r2SCAN+rVV10 predicts that the etch step *NH + HF(g) → F (on 1 Al) + *NH-H (HF splitting its H-F bond) on fully OH- and H-capped AlN(101̄0), with one OH atop each uppermost Al and one H atop each uppermost N (cell area 0.93 nm²) (remark: the surface is metastable, as it has a lower form) has a d(N–H) of the new bond in the product of 1.02 angstrom.